First-principles data

At the r2SCAN on HSE06 geometries level, a vacancy of B next to interstitial H in BN (F-43m) (charge 0, spin 1, about C3v symmetry, nucleus: B with 4 N at 1.51 to 1.58 Å, 1.51 Å from the atom with the most spin, mean of 3 alike) shows a quadrupole coupling eQVzz/h of ¹¹B of -0.44 MHz and a net spin on the atom (in its Voronoi cell) of -0.009 electrons.